DFT results

## monoclinic hafnia, sulfur at the oxygen position (S_{O}), at the O site with 3 Hf neighbors (average distance 2.08 Å), spin moment 0 μB in the +8 charge state and 1 μB in the +7 charge state
HISS results
remark: it has rearranged away from the named sites; the same atoms are lower as another defect; one charge is never the lowest (negative U); an unsure charge correction; such values missed their lab check
Eem^vert (e⁻ capture, initial q = +8): 1.90 eV